Calculated properties

formula  space group  system  functional  remark  result
monoclinic ordered WSe0.75Te1.25  Pm, #6  substitutional Sb impurity at the Te site (site 4 of 5), doped with 20% antimony  PBE+D3(BJ)  doubtful  lattice constant c 13.25 Å
rhombohedral Cu3 K1 O2  R-3m, #166  -  DFT (PBEsol)  doubtful  lattice constant c 9.017 Å; mean distance from K to its 2 nearest neighbours 2.568 Å